DFT results

Q: What does Stillinger-Weber (force field) give for CdHg3SSe2Te (Cm)?
A: The transverse acoustic velocity vT in polycrystalline form is 1.675 km s⁻¹ and the Debye temperature (elastic) is 182.8 K.

Task: estimate the r²SCAN result for Zn2Cd5Te7 (#44).
Answer: transverse acoustic velocity vT in polycrystalline form 1.705 km s⁻¹ and Debye temperature (elastic) 177.0 K